DFT results

optPBE-vdW gives FeCoNi2 [I4/mmm] (+2.4% biaxial strain in the (001) plane, other dimensions held) a net moment of 1.42 μB per atom.

HSEsol+SOC gives Ta2Cr [No. 139] (uniaxially strained by +1% along [110], zero transverse strain) a theoretical band gap of 0.00 eV.

PBEsol predicts that RhCo4 [I4/m] has an energy of formation of 0.06 eV per atom.

OFR2 gives Ca2CuAgCoO2S2 [No. 119] a theoretical band gap of 0.00 eV.

MACE-MPA-0 (machine-learned potential) predicts that MgSn4S5 [No. 87] (remark: doubtful: the cell is unstable against strain in DFT) has a bulk modulus of 36 GPa.

AM05 predicts that CeNiAl [No. 189] (remark: doubtful: it includes the strain energy of another functional's geometry) has an energy of formation of -0.51 eV per atom.

PBEsol gives CuAlF6 [No. 143] (remark: doubtful) an energy of formation of -2.42 eV per atom.

PBEsol+DMFT gives SrNiMnGe2 [No. 119] (-1.5% biaxial strain in (110), no Poisson relaxation) a largest lasting moment of a d shell in the paramagnet of 2.331 μB and a largest instantaneous moment of a d shell of 2.860 μB.

WC gives LiBaCoH6 [No. 216] a mean electron mass of 0.88 electron masses.

r2SCAN gives HfCr3C2N2 [C2/m] a density of states within about 0.2 eV of the Fermi level of 0.392 states/eV per atom.

PBEsol predicts that ScPS2Se2 [No. 1] has a density of 3.460 g/cm³, a mean distance to the nearest neighbour of 2.175 Å, a lattice constant a of 5.486 Å, a lattice constant b of 5.490 Å, a lattice constant c of 6.068 Å and a mean distance from the Sc site to its 4 nearest neighbours of 2.603 Å.

r2SCAN gives LaFe2Ga [P63/mmc] (on the lattice of LaFe2Si) a net moment of 1.02 μB per atom.

PBEsol gives AuPAs [No. 198] (remark: without LO-TO splitting) a top optical phonon of 325 cm⁻¹.

r2SCAN-L predicts that CuGaBr4 [I-4] (remark: doubtful: it relaxed to a cell whose proportions differ from the given one's by over 8%) has a hole mass (harmonic mean over directions) of 2.668 m_e.

rev-vdW-DF2 predicts that Mo2IrCo5 [Amm2] has a density of states within about 0.2 eV of the Fermi level of 0.854 states/eV per atom, a spin polarisation near the Fermi level of 2.14 % and a largest spin moment on one atom of 0.555 μB.

r2SCAN gives Ba6Ni5O15 [No. 155] an energy of formation of -2.05 eV per atom.

PET-OMat-S (machine-learned potential) gives Zr12Al5TlN6 [P-62m] a lowest optical phonon at the zone centre (negative if imaginary) of 56.26 cm⁻¹.

HISS predicts that Hf2Zr4RuSn2 [No. 38] has a volume of 21.5 Å³ per atom.

PBEsol gives BaScRhO6 [No. 163] a density of states within about 0.4 eV of the Fermi level of 0.636 states/eV per atom, a spin polarisation near the Fermi level of 20.98 % and a largest spin moment on one atom of 0.738 μB.

HSE03 gives Sc3As2Se [No. 164] a theoretical band gap of 0.00 eV.

HSE06 gives Sr4In2Zn6Sn3Ge5 [No. 42] (ε_biax = +0.75% in the (001) plane) a density of states within about 0.4 eV of the Fermi level of 0.166 states/eV per atom, an energy relative to the unstrained cell of 0.966 meV/atom and a mean in-plane stress, positive in tension of 0.847 GPa.

HSEsol predicts that CaMg5Se6 [C2/m] (+1.6% biaxial strain in the (100) plane) has a theoretical band gap of 2.80 eV.

r2SCAN gives tetragonal Nb5Ge3 (+1% biaxial strain in (100), no Poisson relaxation) a mean distance to the nearest neighbour of 2.644 Å, a shortest distance from Ge to its first shell of neighbours of 2.555 Å and a longest distance from Ge to its first shell of neighbours of 3.037 Å.

PBEsol gives chalcopyrite lithium indium sulfide a theoretical smallest direct gap of 2.165 eV. Measurements on LiInS2 (Pna21) find a band gap of 3.56 eV (298 K).

MS2 gives dilithium peroxide [No. 194] (wurtzite input cell) (remark: doubtful) a mean Fermi velocity of 1.931 10⁵ m/s.

r2SCAN predicts that cadmium(II) telluride [No. 181] has a shear modulus (Hill average) of 18.56 GPa, a Young's modulus (Hill average) of 49.06 GPa, an elastic constant C11 of 66.46 GPa, an elastic constant C12 of 29.74 GPa and an elastic constant C13 of 36.97 GPa. When CdTe (F-43m) is measured, the shear modulus is 14.2 GPa and the Young's modulus is 36.5 GPa (polycrystal, 298 K, hot-pressed Irtran).

TM gives GeBi2S2Te2 [No. 25] a theoretical band gap of 0.00 eV.

LDA predicts that C3H6CrN2O6 [No. 11] (-2.25% biaxial strain in (001), no Poisson relaxation) has a theoretical smallest direct gap of 1.373 eV.

HSE06 gives Sc4ZrCd5 [No. 123] (remark: without LO-TO splitting) a top optical phonon of 200 cm⁻¹.

PET-OMAD-S (machine-learned potential) gives Ca4ZnCu5Sn2 [No. 38] (remark: without LO-TO splitting) a top optical phonon of 207 cm⁻¹.

TM predicts that MnMoF6 [No. 194] (remark: doubtful: it includes the strain energy of another functional's geometry) has an energy of formation of -1.99 eV per atom.

r2SCAN+rVV10 gives Ba2MnNbO6 [No. 225] (ferromagnetic (001) sheets with alternating magnetization) a net moment of 0.00 μB per atom.